triclinic C6H6N4O3Pb (space group P-1, No. 2), n-type conduction; r2SCAN + spin-orbit coupling (remark: The electrons are so heavy that they may hop rather than move in bands, which the calculation assumes); Seebeck coefficient S at T = 300 K and doping concentration 1e+18 cm⁻³: -736 uV/K; Seebeck coefficient S at T = 300 K and doping concentration 1e+19 cm⁻³: -538 uV/K; Seebeck coefficient S at T = 300 K and doping concentration 1e+20 cm⁻³: -339 uV/K; Seebeck coefficient S at T = 300 K and doping concentration 1e+21 cm⁻³: -138 uV/K
cubic NiMgSrH4 (space group P2_13, No. 198), hole transport; HSE06 + spin-orbit coupling; Seebeck coefficient S at T = 300 K and doping concentration 1e+18 cm⁻³: 710 uV/K; Seebeck coefficient S at T = 300 K and doping concentration 1e+19 cm⁻³: 512 uV/K; Seebeck coefficient S at T = 300 K and doping concentration 1e+20 cm⁻³: 315 uV/K; Seebeck coefficient S at T = 300 K and doping concentration 1e+21 cm⁻³: 132 uV/K
tetragonal ordered CdSe0.5S0.5 (space group P-4m2, No. 115), n-type conduction; HSE06 + spin-orbit coupling; Seebeck coefficient S at T = 300 K and doping concentration 1e+18 cm⁻³: -245 uV/K; Seebeck coefficient S at T = 300 K and doping concentration 1e+19 cm⁻³: -89 uV/K; Seebeck coefficient S at T = 300 K and doping concentration 1e+20 cm⁻³: -24 uV/K
InGeO3 (space group P-31m), holes; r2SCAN + spin-orbit coupling; Seebeck coefficient S at T = 300 K and doping concentration 1e+18 cm⁻³: 572 uV/K; Seebeck coefficient S at T = 300 K and doping concentration 1e+19 cm⁻³: 375 uV/K; Seebeck coefficient S at T = 300 K and doping concentration 1e+20 cm⁻³: 190 uV/K; Seebeck coefficient S at T = 300 K and doping concentration 1e+21 cm⁻³: 71 uV/K
monoclinic Pd2Ni2TiHf2As4 (space group Pm, No. 6), n-type conduction; HSE06 + spin-orbit coupling; Seebeck coefficient S at T = 300 K and doping concentration 1e+18 cm⁻³: 0 uV/K; Seebeck coefficient S at T = 300 K and doping concentration 1e+19 cm⁻³: -1 uV/K; Seebeck coefficient S at T = 300 K and doping concentration 1e+20 cm⁻³: -9 uV/K; Seebeck coefficient S at T = 300 K and doping concentration 1e+21 cm⁻³: -30 uV/K
K2Al2O3F2 (space group C2/m), electrons; r2SCAN + spin-orbit coupling; Seebeck coefficient S at T = 300 K and doping concentration 1e+18 cm⁻³: -405 uV/K; Seebeck coefficient S at T = 300 K and doping concentration 1e+19 cm⁻³: -214 uV/K; Seebeck coefficient S at T = 300 K and doping concentration 1e+20 cm⁻³: -68 uV/K
rhombohedral PrKS2 (space group R-3m, No. 166), n-type conduction; HSE06 hybrid DFT; Seebeck coefficient S at T = 300 K and doping concentration 1e+18 cm⁻³: -532 uV/K; Seebeck coefficient S at T = 300 K and doping concentration 1e+19 cm⁻³: -336 uV/K; Seebeck coefficient S at T = 300 K and doping concentration 1e+20 cm⁻³: -154 uV/K; Seebeck coefficient S at T = 300 K and doping concentration 1e+21 cm⁻³: -42 uV/K
orthorhombic Sr3Se2S (space group Immm, No. 71), n-type conduction; r2SCAN + spin-orbit coupling; Seebeck coefficient S at T = 300 K and doping concentration 1e+18 cm⁻³: -493 uV/K; Seebeck coefficient S at T = 300 K and doping concentration 1e+19 cm⁻³: -298 uV/K; Seebeck coefficient S at T = 300 K and doping concentration 1e+20 cm⁻³: -123 uV/K; Seebeck coefficient S at T = 300 K and doping concentration 1e+21 cm⁻³: -30 uV/K
RbZn4P3 (space group P4/mmm), electrons; r2SCAN + spin-orbit coupling (remark: The undoped crystal's own electrons and holes change the coefficient by 10 μV/K or more up to 10¹⁸ per cm³ at 600 K and up to 10¹⁹ at 900 K, and the second set's often at heavier doping and lower temperature too. Those values hang on the gap, and on giving electrons and holes the same relaxation time. r2SCAN usually makes a gap too narrow. HSE06 gives these bands a gap of 0.96 eV); Seebeck coefficient S at T = 300 K and doping concentration 1e+18 cm⁻³: -414 uV/K; Seebeck coefficient S at T = 300 K and doping concentration 1e+19 cm⁻³: -218 uV/K; Seebeck coefficient S at T = 300 K and doping concentration 1e+20 cm⁻³: -49 uV/K
apatite-type La3Ba2Si3O12F, hole transport; HSE06 + spin-orbit coupling (remark: The holes are so heavy that they may hop rather than move in bands, which the calculation assumes); Seebeck coefficient S at T = 300 K and doping concentration 1e+18 cm⁻³: 667 uV/K; Seebeck coefficient S at T = 300 K and doping concentration 1e+19 cm⁻³: 469 uV/K; Seebeck coefficient S at T = 300 K and doping concentration 1e+20 cm⁻³: 272 uV/K; Seebeck coefficient S at T = 300 K and doping concentration 1e+21 cm⁻³: 100 uV/K
cuprite cuprous oxide, n-type conduction; r2SCAN + spin-orbit coupling (remark: The undoped crystal's own electrons and holes change the coefficient by 10 μV/K or more up to 10¹⁹ per cm³ at 900 K, and the second set's often at heavier doping and lower temperature too. Those values hang on the gap, and on giving electrons and holes the same relaxation time. r2SCAN usually makes a gap too narrow. HSE06 gives these bands a gap of 1.92 eV); Seebeck coefficient S at T = 300 K and doping concentration 1e+18 cm⁻³: -486 uV/K; Seebeck coefficient S at T = 300 K and doping concentration 1e+19 cm⁻³: -290 uV/K; Seebeck coefficient S at T = 300 K and doping concentration 1e+20 cm⁻³: -118 uV/K; Seebeck coefficient S at T = 300 K and doping concentration 1e+21 cm⁻³: -29 uV/K
orthorhombic SrSc2O4 (strontium scandate) (space group Cmcm, No. 63), hole transport; HSE06 + spin-orbit coupling; Seebeck coefficient S at T = 300 K and doping concentration 1e+18 cm⁻³: 717 uV/K; Seebeck coefficient S at T = 300 K and doping concentration 1e+19 cm⁻³: 519 uV/K; Seebeck coefficient S at T = 300 K and doping concentration 1e+20 cm⁻³: 326 uV/K; Seebeck coefficient S at T = 300 K and doping concentration 1e+21 cm⁻³: 157 uV/K
monoclinic CdCu2GeTe2S2 (space group C2, No. 5), n-type conduction; r2SCAN + spin-orbit coupling (remark: The undoped crystal's own electrons and holes change the coefficient by 10 μV/K or more up to 10¹⁸ per cm³ at 600 K and up to 10¹⁹ at 900 K, and the second set's often at heavier doping and lower temperature too. Those values hang on the gap, and on giving electrons and holes the same relaxation time. r2SCAN usually makes a gap too narrow. HSE06 gives these bands a gap of 0.97 eV); Seebeck coefficient S at T = 300 K and doping concentration 1e+18 cm⁻³: -202 uV/K; Seebeck coefficient S at T = 300 K and doping concentration 1e+19 cm⁻³: -81 uV/K; Seebeck coefficient S at T = 300 K and doping concentration 1e+20 cm⁻³: -65 uV/K
orthorhombic CuP4N7 (space group Pmn2_1, No. 31), hole transport; r2SCAN + spin-orbit coupling; Seebeck coefficient S at T = 300 K and doping concentration 1e+18 cm⁻³: 743 uV/K; Seebeck coefficient S at T = 300 K and doping concentration 1e+19 cm⁻³: 544 uV/K; Seebeck coefficient S at T = 300 K and doping concentration 1e+20 cm⁻³: 346 uV/K; Seebeck coefficient S at T = 300 K and doping concentration 1e+21 cm⁻³: 146 uV/K
rhombohedral PbSb2Te4 (space group R-3m, No. 166), n-type conduction; HSE06 + spin-orbit coupling; Seebeck coefficient S at T = 300 K and doping concentration 1e+18 cm⁻³: -205 uV/K; Seebeck coefficient S at T = 300 K and doping concentration 1e+19 cm⁻³: -95 uV/K; Seebeck coefficient S at T = 300 K and doping concentration 1e+20 cm⁻³: -32 uV/K
RuPS (space group P21/c), electrons; r2SCAN + spin-orbit coupling (remark: The undoped crystal's own electrons and holes change the coefficient by 10 μV/K or more up to 10¹⁸ per cm³ at 600 K and up to 10¹⁹ at 900 K, and the second set's often at heavier doping and lower temperature too. Those values, of which some even have their sign reversed, hang on the gap, and on giving electrons and holes the same relaxation time. r2SCAN usually makes a gap too narrow. HSE06 gives these bands a gap of 1.23 eV); Seebeck coefficient S at T = 300 K and doping concentration 1e+18 cm⁻³: -610 uV/K; Seebeck coefficient S at T = 300 K and doping concentration 1e+19 cm⁻³: -413 uV/K; Seebeck coefficient S at T = 300 K and doping concentration 1e+20 cm⁻³: -222 uV/K; Seebeck coefficient S at T = 300 K and doping concentration 1e+21 cm⁻³: -73 uV/K
monoclinic In2BaF8 (space group C2/m, No. 12), n-type conduction; r2SCAN + spin-orbit coupling; Seebeck coefficient S at T = 300 K and doping concentration 1e+18 cm⁻³: -401 uV/K; Seebeck coefficient S at T = 300 K and doping concentration 1e+19 cm⁻³: -210 uV/K; Seebeck coefficient S at T = 300 K and doping concentration 1e+20 cm⁻³: -67 uV/K
orthorhombic AgB3O5 (space group Pna2_1, No. 33), n-type conduction; r2SCAN + spin-orbit coupling; Seebeck coefficient S at T = 300 K and doping concentration 1e+18 cm⁻³: -481 uV/K; Seebeck coefficient S at T = 300 K and doping concentration 1e+19 cm⁻³: -286 uV/K; Seebeck coefficient S at T = 300 K and doping concentration 1e+20 cm⁻³: -116 uV/K; Seebeck coefficient S at T = 300 K and doping concentration 1e+21 cm⁻³: -29 uV/K
WO2F2 (space group Cmcm), holes; HSE06 + spin-orbit coupling; Seebeck coefficient S at T = 300 K and doping concentration 1e+18 cm⁻³: 656 uV/K; Seebeck coefficient S at T = 300 K and doping concentration 1e+19 cm⁻³: 457 uV/K; Seebeck coefficient S at T = 300 K and doping concentration 1e+20 cm⁻³: 259 uV/K; Seebeck coefficient S at T = 300 K and doping concentration 1e+21 cm⁻³: 74 uV/K
InGa2N3 (space group Cc), holes; HSE06 + spin-orbit coupling; Seebeck coefficient S at T = 300 K and doping concentration 1e+18 cm⁻³: 607 uV/K; Seebeck coefficient S at T = 300 K and doping concentration 1e+19 cm⁻³: 411 uV/K; Seebeck coefficient S at T = 300 K and doping concentration 1e+20 cm⁻³: 226 uV/K; Seebeck coefficient S at T = 300 K and doping concentration 1e+21 cm⁻³: 83 uV/K
tetragonal Ca2Ge7O16 (space group P-4b2, No. 117), n-type conduction; r2SCAN + spin-orbit coupling; Seebeck coefficient S at T = 300 K and doping concentration 1e+18 cm⁻³: -371 uV/K; Seebeck coefficient S at T = 300 K and doping concentration 1e+19 cm⁻³: -184 uV/K; Seebeck coefficient S at T = 300 K and doping concentration 1e+20 cm⁻³: -55 uV/K
Se2O5 (space group P21/c), electrons; r2SCAN + spin-orbit coupling; Seebeck coefficient S at T = 300 K and doping concentration 1e+18 cm⁻³: -664 uV/K; Seebeck coefficient S at T = 300 K and doping concentration 1e+19 cm⁻³: -467 uV/K; Seebeck coefficient S at T = 300 K and doping concentration 1e+20 cm⁻³: -273 uV/K; Seebeck coefficient S at T = 300 K and doping concentration 1e+21 cm⁻³: -100 uV/K
rhombohedral HfIn3Y3Se8 (space group R-3m, No. 166), n-type conduction; HSE06 + spin-orbit coupling; Seebeck coefficient S at T = 300 K and doping concentration 1e+18 cm⁻³: -483 uV/K; Seebeck coefficient S at T = 300 K and doping concentration 1e+19 cm⁻³: -287 uV/K; Seebeck coefficient S at T = 300 K and doping concentration 1e+20 cm⁻³: -112 uV/K; Seebeck coefficient S at T = 300 K and doping concentration 1e+21 cm⁻³: -20 uV/K
tetragonal WLa3N5 (space group I4/mcm, No. 140), hole transport; HSE06 + spin-orbit coupling; Seebeck coefficient S at T = 300 K and doping concentration 1e+18 cm⁻³: 653 uV/K; Seebeck coefficient S at T = 300 K and doping concentration 1e+19 cm⁻³: 455 uV/K; Seebeck coefficient S at T = 300 K and doping concentration 1e+20 cm⁻³: 266 uV/K; Seebeck coefficient S at T = 300 K and doping concentration 1e+21 cm⁻³: 99 uV/K
rhombohedral BaTa2O11As2 (space group R-3m, No. 166), hole transport; r2SCAN + spin-orbit coupling; Seebeck coefficient S at T = 300 K and doping concentration 1e+18 cm⁻³: 739 uV/K; Seebeck coefficient S at T = 300 K and doping concentration 1e+19 cm⁻³: 540 uV/K; Seebeck coefficient S at T = 300 K and doping concentration 1e+20 cm⁻³: 343 uV/K; Seebeck coefficient S at T = 300 K and doping concentration 1e+21 cm⁻³: 148 uV/K
orthorhombic RhScSi2 (space group Pnma, No. 62), n-type conduction; HSE06 + spin-orbit coupling; Seebeck coefficient S at T = 300 K and doping concentration 1e+18 cm⁻³: 0 uV/K; Seebeck coefficient S at T = 300 K and doping concentration 1e+19 cm⁻³: 0 uV/K; Seebeck coefficient S at T = 300 K and doping concentration 1e+20 cm⁻³: 1 uV/K; Seebeck coefficient S at T = 300 K and doping concentration 1e+21 cm⁻³: 4 uV/K
tetragonal TbNaO2 (space group I4_1/amd, No. 141), n-type conduction; r2SCAN + spin-orbit coupling; Seebeck coefficient S at T = 300 K and doping concentration 1e+18 cm⁻³: -400 uV/K; Seebeck coefficient S at T = 300 K and doping concentration 1e+19 cm⁻³: -218 uV/K; Seebeck coefficient S at T = 300 K and doping concentration 1e+20 cm⁻³: -100 uV/K; Seebeck coefficient S at T = 300 K and doping concentration 1e+21 cm⁻³: -27 uV/K
cation-ordered orthorhombic zinc titanium nitride, hole transport; HSE06 + spin-orbit coupling; Seebeck coefficient S at T = 300 K and doping concentration 1e+18 cm⁻³: 688 uV/K; Seebeck coefficient S at T = 300 K and doping concentration 1e+19 cm⁻³: 489 uV/K; Seebeck coefficient S at T = 300 K and doping concentration 1e+20 cm⁻³: 293 uV/K; Seebeck coefficient S at T = 300 K and doping concentration 1e+21 cm⁻³: 118 uV/K
tetragonal CuAg2AsSe4 (space group I-4, No. 82), n-type conduction; HSE06 + spin-orbit coupling; Seebeck coefficient S at T = 300 K and doping concentration 1e+18 cm⁻³: -184 uV/K; Seebeck coefficient S at T = 300 K and doping concentration 1e+19 cm⁻³: -67 uV/K; Seebeck coefficient S at T = 300 K and doping concentration 1e+20 cm⁻³: -68 uV/K
monoclinic Al10PdBa3O20 (space group C2/m, No. 12), hole transport; r2SCAN + spin-orbit coupling; Seebeck coefficient S at T = 300 K and doping concentration 1e+18 cm⁻³: 681 uV/K; Seebeck coefficient S at T = 300 K and doping concentration 1e+19 cm⁻³: 482 uV/K; Seebeck coefficient S at T = 300 K and doping concentration 1e+20 cm⁻³: 282 uV/K; Seebeck coefficient S at T = 300 K and doping concentration 1e+21 cm⁻³: 71 uV/K
Y3TaO7 (space group Cmcm), holes; r2SCAN + spin-orbit coupling; Seebeck coefficient S at T = 300 K and doping concentration 1e+18 cm⁻³: 583 uV/K; Seebeck coefficient S at T = 300 K and doping concentration 1e+19 cm⁻³: 386 uV/K; Seebeck coefficient S at T = 300 K and doping concentration 1e+20 cm⁻³: 197 uV/K; Seebeck coefficient S at T = 300 K and doping concentration 1e+21 cm⁻³: 74 uV/K
stillwellite-type calcium borophosphate, n-type conduction; r2SCAN + spin-orbit coupling; Seebeck coefficient S at T = 300 K and doping concentration 1e+18 cm⁻³: -411 uV/K; Seebeck coefficient S at T = 300 K and doping concentration 1e+19 cm⁻³: -220 uV/K; Seebeck coefficient S at T = 300 K and doping concentration 1e+20 cm⁻³: -72 uV/K